Computed values

Ba₃Y₄O₉ (#155)
functional: r²SCAN
energy offset between the first and second valence bands: 0.02 eV

KGdGeSe4 (P21)
functional: r2SCAN+rVV10
zz component of the K electric-field-gradient tensor in its principal axis system: 0.85 ×10²¹ V/m²
electric field gradient asymmetry η at the potassium nucleus: 0.23
unsigned quadrupole coupling constant (QCC) of K: 1.24 MHz
highest nuclear quadrupole resonance frequency of potassium: 0.623 MHz
zz component of the Gd electric-field-gradient tensor in its principal axis system: -7.20 ×10²¹ V/m²
electric field gradient asymmetry η at the gadolinium nucleus: 0.48

Ag4ZnGa (Pmm2)
functional: r²SCAN
n(Ga 4p) per atom summed over filled states: 2.6
occupied Ga 4p band centre relative to EF: -3.51 eV

Sc₂CrZrS₆ (#146)
functional: r²SCAN
bulk/shear modulus ratio: 2.90
longitudinal wave speed cL: 5.93 km/s
shear wave velocity: 2.88 km/s
Debye sound velocity vD: 3.24 km/s
θ_Debye: 352 K
κL,min: 0.87 W/(m·K)

RbU₂O₆ (#74)
functional: r2SCAN+U
ΔEf: -3.15 eV/atom

NaPdAlF₆ (#163)
functional: r2SCAN shifted to the HSE06 gap
refractive index for 589 nm light polarised normal to the c axis: 1.51
index of refraction along c at a wavelength of 589 nm: 1.44

Sr₂Cu₃Si (#25)
functional: r²SCAN
interband ε2 at 0.5 eV: 37
interband ε2 at 0.75 eV: 31
interband ε2 at 1 eV: 37
interband ε2 at 1.25 eV: 23
interband ε2 at 1.5 eV: 15
interband ε2 at 2 eV: 11

LiMg2Ag (Fm-3m)
functional: r²SCAN
reflectance trough wavelength: 550 nm
R at the reflectance dip: 14 %

La₂YPd₄Sn₃ (#115)
functional: r²SCAN
bare conduction-electron plasma energy Ep: 3.09 eV
minimum Drude plasma frequency over polarization directions: 2.03 eV
lowest plasmon frequency: 12.42 eV
−Re(ε)/Im(ε) at a wavelength of 633 nm: 0.16
solar-weighted absorptance of an optically thick sample: 47 %
T_vis of a 10 nm film: 37 %

ErOCl (#166)
functional: r2SCAN+rVV10 shifted to the HSE06 gap
refractive index for 589 nm light polarised normal to the c axis: 1.88
index of refraction along c at a wavelength of 589 nm: 1.86

Y₅Ni (#12)
functional: r²SCAN
net magnetic moment μ: 0.00 μB per atom

FeP₄ (iron tetraphosphide) (#14)
functional: HSE
calculated energy band gap: 1.40 eV
lab value: FeP4 (monoclinic, P21/c): band gap = 0.32 eV (300 K, thermal gap, twice the resistivity activation energy, resistivity vs temperature)

Sc₃TiGa₄ (#51)
functional: r²SCAN
ρλ along the worst axis: 35.7 ×10⁻¹⁶ Ω m²
transport spin polarization Pt: -18 %

C15H14INO (P21)
functional: r2SCAN+rVV10
formation energy relative to the convex hull: 204 meV atom⁻¹
crystal binding energy relative to isolated atoms: 4.99 eV/atom
mass density: 1.86 g/cc
spin-orbit-corrected formation energy per atom: -0.070 eV/atom

Sc₂ZnB₆ (#55)
functional: r²SCAN
ρλ along the worst axis: 41.1 ×10⁻¹⁶ Ω m²

ordered W₀.₅Mo₀.₅ (#11)
functional: r²SCAN
W 5d partial density of states at the Fermi level per eV per W atom: 0.37
Mo 4d partial density of states at the Fermi level per eV per Mo atom: 0.43

Ca₃Cd₂P₄ (#12)
functional: r²SCAN
shortest P–P distance: 2.26 Å
nearest-neighbour bond length d(Cd–P): 2.61 Å
nearest-neighbour bond length d(Ca–P): 2.87 Å

AuAmBr6 (C2/m)
functional: r2SCAN+rVV10
cell volume per atom: 32.0 Å³ per atom

YPd₈Ga₄ (#139)
functional: r²SCAN
average QTAIM atomic volume of Y: 14.7 Å3
average QTAIM atomic volume of Pd: 17.7 Å3
average QTAIM atomic volume of Ga: 12.2 Å3

Ba2AuZnSn2 (P-6m2)
functional: r²SCAN
cell volume per atom: 32.1 Å³ per atom

YIn2Al (P4/mmm)
functional: r²SCAN
incompressibility: 65 GPa

LiAsO₃ (lithium metaarsenate) (#15)
functional: r²SCAN
formation energy relative to the convex hull: 27 meV atom⁻¹
crystal binding energy relative to isolated atoms: 4.28 eV/atom
mass density: 3.72 g/cc
lab value: density = 3.66 g/cm³ (single crystal, pycnometry)

Y₂Sc₅ (#12)
functional: r²SCAN
calculated energy band gap: 0.00 eV

TlMnCrS₃ (#11)
functional: r2SCAN shifted to the HSE06 gap
n (λ = 589 nm, E at 3° to c): 3.40
RI at 589 nm (almost normal to the bc plane): 3.48
refractive index n along [010] at λ = 589 nm: 3.58